Formula; Symmetry; System; Theory; Result
Sc2ZrIn; I4/mmm; (100) facet, film thickness 13.1 Å; LDA; N(E) within ~0.2 eV of E_F 1.619 states/eV per atom
KB3H8; P21/m; Zn substituting for B (4-fold site), 8.33% Zn; HSE06; "computed largest E_g near the Fermi energy 4.260 eV; computed highest occupied to lowest unoccupied eigenvalue gap 2.243 eV; total magnetization of the cell 1 μ_B; largest atomic spin magnetic moment 0.182 μ_B"
Sc2RhZn; Fm-3m; (110) facet, film thickness 9.2 Å; WC; electron work function 3.6 eV
NbW2AlN4; P3m1; -; v2-sregTM; N(E) within ~0.2 eV of E_F 0.413 states/eV per atom